Compound & Space group & System & Functional & Remark & Result \\
\hline
TaIr8Al27 & R3m & far pair & PET-MAD-S 1.6 (machine-learned potential) & - & interaction energy of the pair (negative for attraction) 0.134 eV \\
Ta10Nb (001) surface & C2/m & 21.3 Å thick layer & DFT (PBEsol) & - & density of states within about 0.2 eV of the Fermi level 1.217 states/eV per atom \\
V10Ge7 & P-31m & substitutional aluminum impurity at the germanium site (6-fold site), Al doping level: 14.3% & optPBE-vdW & - & density of states within about 0.4 eV of the Fermi level 0.792 states/eV per atom \\
SnSiO3 & R-3 & neutral O interstitial, 30-atom cell, from the pure elements & MACE-MPA-0 (machine-learned potential) & - & formation energy -0.9 eV \\
Sc4S3 & Cmmm & - & DFT (PBEsol) & - & density of states within about 0.4 eV of the Fermi level 0.517 states/eV per atom \\
Rb2LiRhBr6 (10-10) surface & P-3m1 & 18.9 Å thick layer & PET-MAD-S 1.6 (machine-learned potential) & - & surface energy 0.1 J/m² \\
Be2Hf & P6/mmm & (11-20) surface, 3.8 Å film & hybrid DFT (HSE06) & doubtful: it includes the strain energy of another functional's geometry & surface energy 2.6 J/m² \\
ordered Mg2RhSn0.5Ge0.5 & P-6m2 & - & PET-OMat-S (machine-learned potential) & - & bulk modulus 86 GPa \\
NbMo3S3Se5 & Cm & Te substituting for Se (site 3 of 5), 1 in 10 & r2SCAN+D3(BJ) & - & lattice constant a 26.17 Å; lattice constant b 3.311 Å; lattice constant c 5.731 Å; mean distance from the doped site to its 3 nearest neighbours 2.698 Å; change in volume per atom 1.576 % \\
CaCoNi2Ga4 (11-20) surface & R-3m & 10.0 Å thick layer & DFT (PBEsol) & - & density of states within about 0.2 eV of the Fermi level 0.764 states/eV per atom \\
LaZn3In & C2/m & substitutional cadmium impurity at the zinc site (4-fold site), sublattice concentration 1/18 & DFT (PBEsol) & - & density of states within about 0.4 eV of the Fermi level 0.475 states/eV per atom \\
ordered Cd4.5Zn6.5AlO12 & P3 & well-separated dopants & SOGGA & doubtful: it includes the strain energy of another functional's geometry & interaction energy of the pair (negative for attraction) 1.070 eV \\
Zr4Cu4AlGa3 & P-43m & - & DFT (PBEsol) & - & density of states within about 0.4 eV of the Fermi level 0.203 states/eV per atom; shear modulus (Hill average) 64.02 GPa; Young's modulus (Hill average) 163.7 GPa; elastic constant C11 213.2 GPa; elastic constant C12 77.94 GPa; elastic constant C44 61.71 GPa \\
SmTiGe (100) surface & I4/mmm & 4.0 Å thick layer & DFT (PBEsol) & - & density of states within about 0.2 eV of the Fermi level 3.702 states/eV per atom; spin polarisation near the Fermi level 83.75 %; largest spin moment on one atom 5.728 μB \\
Cs2InBiI6 (10-10) surface & R-3 & 10.2 Å thick layer & hybrid DFT (HSE06) & - & surface energy 0.1 J/m² \\
Sr4N2HBr & R-3m & neutral vacancy on the strontium sublattice (3-fold site), 32-atom host supercell & Hartree-Fock & - & net spin moment of the cell 2 μB; largest spin moment on one atom 0.833 μB \\
MgAu2Bi & P4/mmm & neutral magnesium on the gold site, 32-atom host supercell & MS0 & doubtful & density of states within about 0.4 eV of the Fermi level 0.325 states/eV per atom \\
ScAgZrSe4 & Imma & - & hybrid DFT (HSE06) & - & calculated widest gap near the Fermi level 0.969 eV; calculated gap between filled and empty levels 0.969 eV \\
CoNiInSb & Pmma & - & PBEsol+DMFT & - & largest lasting moment of a d shell in the paramagnet 0.503 μB; largest instantaneous moment of a d shell 1.441 μB \\
Ba2Pd3In & R-3m & neutral indium on the barium site, vs. pure elements, 24 atoms/cell & r2SCAN+SOC & doubtful: it includes the strain energy of another functional's geometry & formation energy 0.1 eV \\
RhNiP (10-10) surface & P-62m & 5.1 Å thick layer & SevenNet-0 (machine-learned potential) & - & surface energy 1.3 J/m² \\
Ca2N & R-3m & - & DFT (r2SCAN) & - & density of states within about 0.4 eV of the Fermi level 0.270 states/eV per atom \\
Ni6Zn2C & Fm-3m & neutral nickel on the zinc site, vs. pure elements, 36 atoms/cell & PET-OMat-S (machine-learned potential) & - & formation energy 1.2 eV \\
BaOsFeO6 & P312 & neutral interstitial fluorine atom, 27-atom host supercell & hybrid DFT (HSE06) & doubtful & net spin moment of the cell 5 μB; largest spin moment on one atom 3.335 μB \\